At the DFT (r2SCAN) level, Ga2Si2O7(001) [#14] shows an energy of adsorption of H2O of -1.45 eV.

At the DFT (r2SCAN) level, MoLaO4(010) [#15] shows an energy of adsorption of H2O of -0.94 eV.

According to DFT (r2SCAN), AuAgBa4O6(100) [#63] (remark: with the H2O split) has an energy of adsorption of H2O of -1.73 eV.

At the DFT (r2SCAN) level, Ga4La2Ba6O15(11-1) [#9] (remark: with the H2O split) shows an energy of adsorption of H2O of -1.80 eV.